Calculated properties

Q: What does PBEsol0 give for HfGe3O8 (P-1) (P-1 order with 46% unlike pairs) (remark: doubtful: it includes the strain energy of another functional's geometry)?
A: The energy relative to the P2 order is -0.768 meV/atom.